Computed values

crystal, symmetry, case, theory, remark, total spin moment per cell [μB], maximum spin magnetic moment on a single atom [μB]
BiSbSeTe2, No. 8, "substitutional tin impurity at the bismuth site (next to 3 Se and 3 Te), sublattice concentration 1/6", rev-vdW-DF2, "doubtful: the moment doesn't fit the electron count, so bands are partly filled on this k-mesh", 0.753, 0.085